Computed values

When CaBAsO5 (space group P2_1/c, no. 14) is calculated with r²SCAN, the electronic permittivity by r2SCAN is 3.03.
We ran r²SCAN on Mg24Zn7RuO32 (space group Pm-3m, no. 221) and found that its electronic permittivity by r2SCAN is 3.57.
When RaHfN2 (space group I-42d) is calculated with r²SCAN, the electronic permittivity by r2SCAN is 5.90.
We ran r²SCAN on PdGa5Al3O14 (space group P1, no. 1) and found that its electronic permittivity by r2SCAN is 4.47.
When Na2PtSe2 (space group Cmc2_1, no. 36) is calculated with r²SCAN, the electronic permittivity by r2SCAN is 6.69.
When La4Pd2ThTe8 (space group I-4) is calculated with r²SCAN, the electronic permittivity by r2SCAN is 11.70.
We ran r²SCAN on GeSeS (space group P2_1/c, no. 14) and found that its electronic permittivity by r2SCAN is 5.56.
We ran r²SCAN on Ta2W2O11 (space group R-3m, no. 166) and found that its electronic permittivity by r2SCAN is 3.98.
We ran r²SCAN on Sr6Pb12(OH)4S15Br2 (space group C2/m, no. 12) and found that its electronic permittivity by r2SCAN is 7.56.
When Rb2PdGeO4 (space group P42/n) is calculated with r²SCAN, the electronic permittivity by r2SCAN is 3.01.
When CsKAgTeBr (space group Cmc2_1, no. 36) is calculated with r²SCAN, the electronic permittivity by r2SCAN is 4.60.
We ran r²SCAN on ZnGa3ON3 (space group P1, no. 1) and found that its electronic permittivity by r2SCAN is 5.18.
When YInAl2O6 (space group Pmc2_1, no. 26) is calculated with r²SCAN, the electronic permittivity by r2SCAN is 3.93.
We ran r²SCAN on Sr6Zr3O10S2 (space group P2_1/c, no. 14) and found that its electronic permittivity by r2SCAN is 4.12.
We ran r²SCAN on ZnAlSiN3 (space group I-42d) and found that its electronic permittivity by r2SCAN is 4.66.
We ran r²SCAN on Y2CdF8 (space group P2_1/c, no. 14) and found that its electronic permittivity by r2SCAN is 2.47.